DFT results

formula & space group & method & result & expt. \\
\hline
HfTeO₄ & Pca2₁ & r2SCAN+rVV10 & crystallographic density Dx 8.32 g/cm^3; decomposition energy ΔEd (compound minus competing phases) 51 meV atom⁻¹; cohesive energy (E_coh) 5.89 eV atom⁻¹ & - \\
ScMg₃ & I4̄3m & r2SCAN & crystallographic density Dx 2.11 g/cm^3; decomposition energy ΔEd (compound minus competing phases) 47 meV atom⁻¹; cohesive energy (E_coh) 2.28 eV atom⁻¹; D(EF) 0.64 per eV per atom & - \\
L10 PtHg & - & PBE & crystallographic density Dx 18.18 g/cm^3; decomposition energy ΔEd (compound minus competing phases) 113 meV atom⁻¹; cohesive energy (E_coh) 2.82 eV atom⁻¹; D(EF) 0.27 per eV per atom & - \\
BaTlGeH & P3m1 & r2SCAN+rVV10 & crystallographic density Dx 7.14 g/cm^3; decomposition energy ΔEd (compound minus competing phases) 63 meV atom⁻¹; cohesive energy (E_coh) 3.17 eV atom⁻¹ & - \\
Na4Th3Te8 & R-3m & r2SCAN+rVV10 & crystallographic density Dx 5.80 g/cm^3; decomposition energy ΔEd (compound minus competing phases) 68 meV atom⁻¹; cohesive energy (E_coh) 4.21 eV atom⁻¹ & - \\
UWO6 & Fm-3m & r2SCAN & crystallographic density Dx 6.84 g/cm^3; cohesive energy (E_coh) 6.52 eV atom⁻¹ & - \\
GaAl₃O₆ & R3 & r2SCAN & crystallographic density Dx 4.67 g/cm^3; decomposition energy ΔEd (compound minus competing phases) 10 meV atom⁻¹; cohesive energy (E_coh) 6.06 eV atom⁻¹ & - \\
PtBiSb & P213 & r2SCAN+rVV10 & crystallographic density Dx 12.11 g/cm^3; decomposition energy ΔEd (compound minus competing phases) 10 meV atom⁻¹; cohesive energy (E_coh) 4.21 eV atom⁻¹; D(EF) 0.17 per eV per atom & - \\
LiZnGa₉TeO₁₈ & P3 & r2SCAN & crystallographic density Dx 6.31 g/cm^3; decomposition energy ΔEd (compound minus competing phases) 58 meV atom⁻¹; cohesive energy (E_coh) 4.65 eV atom⁻¹ & - \\
scheelite-type silver metaperiodate & - & r2SCAN+rVV10 & crystallographic density Dx 5.99 g/cm^3; decomposition energy ΔEd (compound minus competing phases) 141 meV atom⁻¹; cohesive energy (E_coh) 2.85 eV atom⁻¹ & density 5.57 g/cm³ \\
delafossite copper(I) gallium oxide & R3̄m & r2SCAN+rVV10 & crystallographic density Dx 6.36 g/cm^3; decomposition energy ΔEd (compound minus competing phases) -12 meV atom⁻¹; cohesive energy (E_coh) 4.77 eV atom⁻¹ & density 6.034 g/cm³ (X-ray) \\
RbYO₂ & P6₃/mmc & r2SCAN & crystallographic density Dx 5.03 g/cm^3; cohesive energy (E_coh) 5.59 eV atom⁻¹ & - \\